Computed values

Compound; Symmetry; Case; Method; Remark; Result
gas-phase dissociative electron attachment e⁻ + La(NH2)(OiPr)2 → La(OiPr)2⁻ + NH2; -; -; PBE0-D3(BJ)//ωB97X-D3(BJ); not checked against measurements; minimum energy thermochemically required for the reaction at 0 K 3.11 eV
ligand redistribution RuOF4(g) + TiCl4(g) → RuOClF3(g) + TiCl3F(g); -; -; ωB97M-V//ωB97X-D3(BJ); -; "ratio of the Eckart tunneling-corrected to the uncorrected rate constant for the highest TS at 100 °C 1; ratio of the Eckart tunneling-corrected to the uncorrected rate constant for the highest TS at 200 °C 1; ratio of the Eckart tunneling-corrected to the uncorrected rate constant for the highest TS at 300 °C 1; ratio of the Eckart tunneling-corrected to the uncorrected rate constant for the highest TS at 400 °C 1"
hydroxylated anatase TiO2(001) surface (4.7 terminal OH/nm²); -; "surface Ti atom (bonded to 6 O; 1.5 Å below the adsorbate-free surface's top heavy atom) beside intact adsorbed EtCOOH, surface coverage 0.78 nm⁻²"; PBEsol ΔSCF on r²SCAN+rVV10 geometries; "the real surface's full reconstruction is left out; less sure for a transition metal in a compound"; Ti 2p3/2 relative binding energy (substrate line set to zero) -0.39 eV
amorphous Si3N4 with 4.3 NH2 and 4.3 NH per nm²; -; "band of the bend of NH bonded to two Si (the lower in wavenumber of 2 such; one mode per cell) at the reacting site before the step N-H* + Hf(NMe2)4 → N-Hf(NMe2)3* + HNMe2, 1.2 nm² cell"; rev-vdW-DF2; "such values missed their lab check in r2SCAN+rVV10; one small patch, and a learned potential made the glass"; band position (harmonic approximation) 1050 cm⁻¹
substitutional F on the O site in amorphous Ga-Zn-O (Ga:Zn = 1:1); -; O site, d(Ga–O) = 1.83, 1.88 Å and d(Zn–O) = 1.99 Å in the defect-free cell; r2SCAN; "a learned potential made the glass; not checked against measurements; one site in one model"; Fermi level, counted upwards from the conduction band minimum, at which the ion takes two electrons and parts into a neutral O vacancy and a distant ion (charge +1) 0.42 eV
zincblende indium phosphide; F-43m; substitutional Ga on the P site, charge 0, spin 1, about C3v symmetry, nucleus: P with 4 In at 2.53 to 2.56 Å, 4.34 Å from the atom with the most spin, mean of 3 alike; PBEsol on HSE06 geometries; "the ground state is unsure; the isotropic part lacks core polarization; in a test radical the isotropic part was over 25% off the all-electron value"; "isotropic ³¹P hyperfine coupling constant 8.22 MHz; ³¹P anisotropic hyperfine coupling constant b (A∥ = a + 2b) 5.21 MHz"
a 2-atom Ta cluster on Rh(111); -; lowest form found, unreacted with the surface; r²SCAN+rVV10; "this method missed its lab check; the slab's magnetism may be an artefact"; "average adatom–adatom binding energy per atom of the cluster, isolated-adatom reference (positive = attractive) -0.21 eV; detachment energy of one atom to an isolated adatom -0.42 eV; per-atom energy with the bulk metal as zero 0.43 eV; binding energy per atom relative to free atoms (positive = bound) 7.87 eV"
dititanium nitride; P42/mnm; substitutional Zn on the Ti site; RPBE on r²SCAN geometries; not checked against measurements; heat of solution of zinc (references: bulk Zn and bulk Ti) 3.03 eV
amorphous Ga-Zn-O with Ga:Zn = 5:1; -; Ga atom (bonded to 5 O at 1.83 to 2.25 Å), defect-free quenched configuration #4; LAK on r²SCAN geometries; "such values missed their lab check; a learned potential made the glass"; quadrupole interaction constant C_Q of the ⁷¹Ga nucleus 24.6 MHz
the reactant complex of the gas-phase abstraction Cu(iPr-amd) + NH2 → Cu(CH3CH(CH3)NC(CH3)NC(CH3)CH3) + NH3; -; "doublet; iPr-amd: N,N'-diisopropylacetamidinate"; PBE0-D3(BJ)//ωB97X-D3(BJ); not checked against measurements; ΔH_298 with respect to the isolated reactants -210.0 kJ/mol
alpha-quartz SiO2; P3221; Mg on Si's site next to P on Si's site, net spin 1 μB at charge -2 and 0 μB at charge -3; HSE06; "one charge is never the lowest (negative U); the pair isn't bound at some charges; an unsure charge correction; such energies were too low in their lab check"; "optical ionization energy (vertical) for electron detrapping from charge -3 4.13 eV; vertical emission energy for radiative capture of a hole by the defect in charge state -3 3.70 eV"
initially bare Au(111), after adsorbing 13.7 Cl per nm²; -; reaction HCl(g) → Cl(surface) + 1/2 H2(g), 0.87 nm² cell; r²SCAN+rVV10; "this method missed its lab check; a rebuilt layer, which a real surface needn't reach"; ΔEr averaged over coverage from 0 to this value 0.07 eV
OH-terminated amorphous HfO2 (6.7 OH nm⁻²); -; "Hf atom (in C6H16HfN2; bonded to 2 N, and to 3 O of the surface) of the adsorbed product of the step O-H* + O-Hf(NEtMe)3* → (O)2Hf(NEtMe)2* + HNEtMe (earlier: Hf(NEtMe)4 binds at O-H and loses NEtMe as HNEtMe), surface coverage 0.84 nm⁻²"; PBEsol ΔSCF on r²SCAN+rVV10 geometries; "not checked against measurements; one small patch, and a learned potential made the glass; the product may have lower forms; less sure for a transition metal in a compound"; chemical shift of the Hf 4f7/2 binding energy relative to hafnium bonded to 4 nitrogen atoms in gaseous tetrakis(ethylmethylamido)hafnium -0.03 eV
theta-aluminum oxide; -; defect pair of substitutional Ga on the Al site and substitutional Mg on the Al site, charge +1, spin 1, on the Al site with 4 O at a mean 1.77 Å and the Al site with 6 O at a mean 1.93 Å, about C1 symmetry, nucleus: Mg with 6 O at 1.94 to 2.12 Å, part of the defect, 2.12 Å from the atom with the most spin; r²SCAN on HSE06 geometries; -; "magnesium-25 quadrupole coupling constant eQV_zz/h -8.46 MHz; atomic spin population (Voronoi partitioning) -0.007 electrons"
rupture of the Hf–O linkage of Hf(OH)3–OSi(OH)3 (a molecular model of hafnium silicate) on reaction with HF in water; -; 3 additional explicit water molecules, 1 M etchant, pathway in which the metal first binds the incoming group; LC-ωPBE-D3(BJ)/SMD//B3LYP-D4; "this method missed its lab check; the metal has fewer neighbors than in many solids, so may react far more easily than its film; the metal may hold too few waters; ωB97M-V's barriers on metals are below measured ones; forms with a further bridge, which can be much lower, were left out"; base-10 logarithm of the per-bond Eyring rate in s⁻¹ at 25 °C and an etchant concentration of 1 mol L⁻¹ 2.6
amorphous mixed oxide of indium, gallium and zinc in the atomic proportions 1:2:1; -; Zn atom (bonded to 4 O at 1.91 to 2.03 Å), defect-free quenched configuration #6; LAK on r²SCAN geometries; "such values missed their lab check; a learned potential made the glass"; C_Q(⁶⁷Zn) 14.2 MHz
C; Fd-3m; B on C's site next to Sn on C's site, in its lowest form at each charge; DD-r²SCAN; -; "ε(+/0) − Ev 1.34 eV; pressure coefficient of the (+1/0) transition level relative to the valence band maximum 5 meV/GPa; pressure derivative of the (+1/0) level depth below the conduction-band minimum 0 meV/GPa"
Ti3SiC2; P63/mmc; V on Si's site; optB86b-vdW on r²SCAN geometries; not checked against measurements; heat of solution of vanadium (references: bulk V and bulk Si) 1.76 eV
Ir(111), with a quarter layer of O in fcc hollows (2×2); -; "surface O atom (bonded to Ir, and to Mo of the adsorbate; 0.8 Å above the adsorbate-free surface's top heavy atom) beside intact adsorbed MoCl5, coverage 0.98 per nm²"; r²SCAN on r²SCAN+rVV10 geometries; "may be in another magnetic state; at best metastable, as a reacted form is lower; a bond of the surface opens"; "ground-state partial charge on O from Bader analysis -0.85 e; Bader atomic charge q(O) in the core-hole final state, hole charge counted -0.64 e"
Cl_O defect in a-In-Ga-Zn-O with a cation ratio of In:Ga:Zn = 3:2:1; -; first coordination shell of the O site before defect formation: Ga 1.88 Å, Zn 1.98 Å, In 2.36 Å, In 2.58 Å; DD-PBE0; "a learned potential made the glass; not checked against measurements; one site in one model"; Fermi level, counted upwards from the conduction band minimum, at which the ion takes two electrons and parts into a neutral O vacancy and a distant ion (charge +1) 0.70 eV
reaction Al(CH3CH(CH2)CH3)2Cl* → Al(CH3CH(CH2)CH3)Cl* + CH3CH(CH2)CH3* on Al/Cu-terminated θ-CuAl2(101); -; -; RPBE//rev-vdW-DF2; -; "activation energy (Ea) relative to the adsorbed reactant state 0.55 eV; transition-state energy referenced to the vapour-phase reactant 0.33 eV"
zircon (ZrSiO4); -; defect pair of substitutional N on the O site and substitutional N on the O site, lowest-energy configuration for each charge state; HSE06; "the pair may not be bound; its two charges lie on unlike sites or axes; not checked against measurements"; "ε(0/2−) − Ev 3.39 eV; pressure coefficient of the (0/-2) transition level relative to the valence band maximum 18 meV/GPa; pressure derivative of the (0/-2) level depth below the conduction-band minimum 9 meV/GPa"
F on N's site with added H near the interface of Si3N4 on the polar faces of GaN; -; 1.2 Å into the GaN from interface 1, the Ga face, (0001), of GaN against Si3N4; HSE06; "one site in one model; one charge is only metastable; includes a wider rearrangement of the stack; its rebonding leaves an atom further out short of a bond; this method missed its lab check"; "thermodynamic charge transition level ε(+1/0) referenced to the GaN valence band maximum 4.29 eV; thermodynamic charge transition level ε(+1/-1) referenced to the GaN valence band maximum 3.71 eV"
GaN (10-10) surface, otherwise clean; -; reaction H* + H* → H2(g) (recombinative desorption) at two bonded surface atoms (In-H and N-H), slab model with a 1.32 nm² lateral cell; HSE06-D3(BJ)//r²SCAN+rVV10; not checked against measurements; energy change of reaction, final state = separated products 2.40 eV